With HSE06 on r2SCAN geometries, we obtain for an O atom (bonded to 2 In and 1 Ga; 3.87 Å from the defect) at interstitial H (charge -1; as a hydroxyl; nearest metals Zn at 2.3 Å, Zn at 2.5 Å, In at 2.6 Å, In at 2.6 Å and Ga at 3.0 Å) in a-InGaZnO₄ (cooling rate 3 K/ps) (remark: such values missed their lab check; a learned potential made the glass; it may ionize in a larger cell; metals trap two of the electrons, and in HSE06 such forms are almost never as stable as charge +1) a C_Q(¹⁷O) of 5.82 MHz.